First-principles data

FNiSb (space group Pmn2_1, #31) was studied in DFT (r2SCAN), where its largest local spin moment inside an integration sphere equals 1.09 Bohr magnetons, its mean spin-splitting energy over the uppermost 1 eV of the occupied bands equals 0.065 eV, its splitting between spin-up and spin-down bands averaged over the bottom 1 eV of empty states equals 0.036 eV and its altermagnetic stabilisation energy, min E_other − min E_AM equals 11 meV per magnetic atom.
LaO8P2V (space group C2/m, #12) was studied in r²SCAN+U, where its largest local spin moment inside an integration sphere equals 1.53 Bohr magnetons.
Within DFT (r2SCAN), SrBiRuO6 (space group P-31c) is found to have a largest local spin moment inside an integration sphere of 1.46 Bohr magnetons.
Within DFT (r2SCAN), As2CaMnRh (space group I-4m2, #119) is found to have a largest local spin moment inside an integration sphere of 3.62 Bohr magnetons.
KS2Yb (space group R-3m, #166) was studied in DFT (r2SCAN), where its largest local spin moment inside an integration sphere equals 0.77 Bohr magnetons.
Within r²SCAN+U, FeMnO8P2 (space group Pmn2_1, #31) is found to have a largest local spin moment inside an integration sphere of 3.96 Bohr magnetons, a mean spin-splitting energy over the uppermost 1 eV of the occupied bands of 0.015 eV, a splitting between spin-up and spin-down bands averaged over the bottom 1 eV of empty states of 0.010 eV and an altermagnetic stabilisation energy, min E_other − min E_AM of 1.2 meV per magnetic atom.
Within r²SCAN+U, CrO3V (space group P1, #1) is found to have a largest local spin moment inside an integration sphere of 2.42 Bohr magnetons.
Ti5VGa2 (space group P-4m2) was studied in DFT (r2SCAN), where its largest local spin moment inside an integration sphere equals 1.51 Bohr magnetons.
BaCaMnSe3 (space group Cmcm) was studied in r²SCAN+rVV10, where its largest local spin moment inside an integration sphere equals 4.14 Bohr magnetons.
Within DFT (r2SCAN), Al4FeLa (space group P2_1/m, #11) is found to have a largest local spin moment inside an integration sphere of 2.06 Bohr magnetons.
Within DFT (r2SCAN), CeAu2Al2 (space group P4/nmm) is found to have a largest local spin moment inside an integration sphere of 1.00 Bohr magnetons.
La3O7Ti2 (space group Fmmm, #69) was studied in r²SCAN+U, where its largest local spin moment inside an integration sphere equals 0.58 Bohr magnetons.
Mn3Ni12V (space group P4/mmm, #123) was studied in DFT (r2SCAN), where its largest local spin moment inside an integration sphere equals 3.61 Bohr magnetons.
Within r²SCAN+U+rVV10, Ba2Cl6V (space group P2_1/c, #14) is found to have a largest local spin moment inside an integration sphere of 2.47 Bohr magnetons, a mean spin-splitting energy over the uppermost 1 eV of the occupied bands of 0.001 eV, a splitting between spin-up and spin-down bands averaged over the bottom 1 eV of empty states of 0.018 eV and an altermagnetic stabilisation energy, min E_other − min E_AM of 0.1 meV per magnetic atom.
Within DFT (r2SCAN), AuO6RhSr2 (space group C2/m, #12) is found to have a largest local spin moment inside an integration sphere of 0.84 Bohr magnetons.
Within DFT (r2SCAN), Co2Zn2Ga (space group P4/mbm) is found to have a largest local spin moment inside an integration sphere of 1.35 Bohr magnetons and an altermagnetic stabilisation energy, min E_other − min E_AM of -102 meV per magnetic atom.